[ωB97M-V//r2SCAN+rVV10] ScF3 bulk (Pm-3m), etch reaction ScF3(s) + 3 H2O(g) → Sc(OH)3(g) + 3 HF(g) (remark: only r2SCAN+rVV10 has a lab check's verdict): total reaction energy per atom removed = 5.57 eV
[rev-vdW-DF2//r2SCAN+rVV10] bare MgO(100), reaction Mg* + 2 HCl(g) + 2 NMe3(g) → Mg vacancy holding 2 H + MgCl2(NMe3)2(g) at a top Mg atom (originally bonded to 5 O), 1.41 nm² cell (remark: not checked against measurements): total reaction energy per atom removed = -1.38 eV
[r2SCAN+rVV10] fluorinated m-ZrO2(-111), F areal density 18.0 × 10¹⁴ cm⁻², reaction Zr* + 4 F* + 4 C2H6(g) → Zr vacancy + Zr(C2H5)4(g) + 4 HF(g) at a top Zr atom (originally bonded to 6 F; already out on the surface, 6.4 Å from its lattice site), in a rebuilt form of the surface, 1.33 nm² cell (remark: this method missed its lab check on which materials etch; the surface has many rebuilt forms, and lower ones may exist; the surface is metastable, as it has a lower form): total reaction energy per atom removed = 12.82 eV
[HSE06-D3(BJ)//r2SCAN+rVV10] β-ZrF4(100) carrying one extra ZrF4 formula unit, reaction Zr* + 4 F* + iPrOH(g) → ZrF3(OiPr)(g) + HF(g) at the added Zr atom (originally bonded to 6 F), 1.54 nm² cell (remark: r2SCAN+rVV10 missed its lab check on which materials etch): total reaction energy per atom removed = 1.92 eV
[rev-vdW-DF2//r2SCAN+rVV10] α-AlF3(11-20) slab, reaction Al* + 3 F* + 2 PMe3(g) → Al vacancy + AlF3(PMe3)2(g) at a top Al atom (originally bonded to 5 F), 1.39 nm² cell (remark: not checked against measurements): total reaction energy per atom removed = 1.46 eV
[HSE06-D3(BJ)//r2SCAN+rVV10] β-PbF2(111), reaction Pb* + 2 F* + SiBr4(g) → Pb vacancy + PbFBr(g) + SiFBr3(g) at a top Pb atom (originally bonded to 7 F), 1.35 nm² cell (remark: r2SCAN+rVV10 missed its lab check on which materials etch; may include a rearrangement of the surface; the vacancy's form may be peculiar to r2SCAN+rVV10): total reaction energy per atom removed = 2.12 eV
[ωB97M-V//r2SCAN+rVV10] InF3(01-12), reaction In* + 3 F* + CH3CN(g) → In vacancy + InF3(CH3CN)(g) at a top In atom (originally bonded to 6 F), 1.17 nm² cell (remark: not checked against measurements): total reaction energy per atom removed = 3.73 eV
[rev-vdW-DF2//r2SCAN+rVV10] SrF2(111), reaction Sr* + 2 F* + 2 Hacnac(g) → Sr vacancy + Sr(acnac)2(g) + 2 HF(g) (acnac = 4-iminopent-2-en-2-olate) at a top Sr atom (originally bonded to 7 F), 1.29 nm² cell (remark: r2SCAN+rVV10 missed its lab check on which materials etch): total reaction energy per atom removed = 6.29 eV